Simulation summary

Within SCAN, HfTiC [R3m] is found to have a density of states N(E) averaged over approximately EF ± 0.2 eV of 0.612 states/eV per atom and a Fermi-surface average of vF of 3.259 10⁵ m/s.
Within AM05, Mn2PdZn [P4/mmm] (+2.4% biaxial strain in the (001) plane, other dimensions held) (remark: not the ground state) is found to have a density of states N(E) averaged over approximately EF ± 0.2 eV of 0.649 states/eV per atom, a Fermi-surface average of vF of 4.500 10⁵ m/s, a spin polarisation of the electronic states near the Fermi level of -41.62 % and a largest local magnetic moment (spin contribution) of 3.705 Bohr magnetons.
ReCu [No. 123] (constrained to the TaCu lattice) was studied in revPBE, where its density of states N(E) averaged over approximately EF ± 0.2 eV equals 0.810 states/eV per atom and its Fermi-surface average of vF equals 4.449 10⁵ m/s.
Within optB88-vdW, NaNbO2 [No. 156] is found to have a density of states N(E) averaged over approximately EF ± 0.2 eV of 0.515 states/eV per atom.
Within LDA, diamond-cubic germanium [No. 227] (remark: doubtful) is found to have a density of states N(E) averaged over approximately EF ± 0.2 eV of 0.018 states/eV per atom.
Within PBE, SnGeSi [No. 12] (remark: doubtful) is found to have a density of states N(E) averaged over approximately EF ± 0.2 eV of 0.025 states/eV per atom.
BiNb2SbS4 [P-3m1] (+0.5% biaxial strain in the (0001) plane) was studied in PBE, where its density of states N(E) averaged over approximately EF ± 0.2 eV equals 0.231 states/eV per atom, its strain energy equals 0.533 meV atom⁻¹ and its mean biaxial stress (tension positive) equals 0.959 GPa.
Sn4C3Ge [No. 156] (at 8 GPa) was studied in SCAN, where its density of states N(E) averaged over approximately EF ± 0.2 eV equals 0.223 states/eV per atom.
Within LDA, WSnS3Se [No. 156] is found to have a density of states N(E) averaged over approximately EF ± 0.2 eV of 0.230 states/eV per atom.
Cu5NiSn2 [Amm2] (-3% biaxial strain in the (010) plane, other dimensions held) was studied in PBEsol, where its density of states N(E) averaged over approximately EF ± 0.2 eV equals 0.375 states/eV per atom and its mean biaxial stress (tension positive) equals -10.94 GPa.
fcc palladium (ε_biax = -3% in the (001) plane, all other strains zero) was studied in PW91, where its density of states N(E) averaged over approximately EF ± 0.2 eV equals 2.054 states/eV per atom, its Fermi-surface average of vF equals 2.947 10⁵ m/s, its strain energy equals 34.14 meV atom⁻¹ and its mean biaxial stress (tension positive) equals -13.24 GPa.
V3BiSb [R-3m] (-0.5% biaxial strain in the (0001) plane) was studied in r2SCAN, where its density of states N(E) averaged over approximately EF ± 0.2 eV equals 0.931 states/eV per atom, its strain energy equals 0.664 meV atom⁻¹ and its mean biaxial stress (tension positive) equals -1.222 GPa.
Within LDA, NbSnS3Se [No. 156] is found to have a density of states N(E) averaged over approximately EF ± 0.2 eV of 0.431 states/eV per atom.
Within PBEsol, NbMo [No. 221] is found to have a density of states N(E) averaged over approximately EF ± 0.2 eV of 0.559 states/eV per atom, a Fermi-surface average of vF of 8.705 10⁵ m/s, a VRH shear modulus G of 88.54 GPa, a Hill-averaged Young's modulus of 235.8 GPa, an elastic stiffness constant C11 of 411.4 GPa and an elastic stiffness constant C12 of 145.0 GPa.
Within PBE, WTiO4 [No. 65] (+1.5% [100] uniaxial strain) is found to have a density of states N(E) averaged over approximately EF ± 0.2 eV of 0.635 states/eV per atom, a strain energy of 3.574 meV atom⁻¹ and an axial stress under uniaxial loading (tensile positive) of 7.028 GPa.
CrNbS2Se2 [No. 156] was studied in LDA, where its density of states N(E) averaged over approximately EF ± 0.2 eV equals 0.528 states/eV per atom.
WN [P63mc] (+3% biaxial strain in the (0001) plane, other dimensions held) was studied in PBEsol, where its density of states N(E) averaged over approximately EF ± 0.2 eV equals 0.771 states/eV per atom, its Fermi-surface average of vF equals 3.531 10⁵ m/s, its strain energy equals 38.16 meV atom⁻¹ and its mean biaxial stress (tension positive) equals 16.55 GPa.
HfTa2MoC4 [No. 160] (+3% [1-100] uniaxial strain) was studied in PBEsol, where its density of states N(E) averaged over approximately EF ± 0.2 eV equals 0.329 states/eV per atom, its strain energy equals 14.43 meV atom⁻¹ and its axial stress under uniaxial loading (tensile positive) equals 13.90 GPa.
Within PBE, HfTa2O6 [P-3m1] is found to have a density of states N(E) averaged over approximately EF ± 0.2 eV of 0.287 states/eV per atom.
LiHg [P-6m2] was studied in PBEsol, where its density of states N(E) averaged over approximately EF ± 0.2 eV equals 0.430 states/eV per atom and its Fermi-surface average of vF equals 9.253 10⁵ m/s.
Mn2CoGaN [No. 123] (+4.5% shear, axes [100] and [001]) was studied in PBE, where its density of states N(E) averaged over approximately EF ± 0.2 eV equals 0.858 states/eV per atom, its spin polarisation of the electronic states near the Fermi level equals 4.28 %, its largest local magnetic moment (spin contribution) equals 1.423 Bohr magnetons, its strain energy equals 5.496 meV atom⁻¹ and its shear stress equals 3.555 GPa.
MgCuZn2O4 [No. 6] was studied in RPBE, where its density of states N(E) averaged over approximately EF ± 0.2 eV equals 0.442 states/eV per atom, its spin polarisation of the electronic states near the Fermi level equals -83.26 % and its largest local magnetic moment (spin contribution) equals 0.557 Bohr magnetons.
molybdenum mononitride [No. 194] (-0.8% (0001) biaxial strain) was studied in TPSS, where its density of states N(E) averaged over approximately EF ± 0.2 eV equals 0.358 states/eV per atom.
Within PBE, In2PSb [No. 160] is found to have a density of states N(E) averaged over approximately EF ± 0.2 eV of 0.060 states/eV per atom.